Simulation summary

Crystal & Space group & lab value & Functional & Calculated band gap [eV] \\
\hline
Al1 Os1 & Pm-3m, No. 221 & band gap 0 eV (a metal, no gap) & WC & 0.0 \\
AgInSn & R3m & - & r2SCAN+SOC & 0.0 \\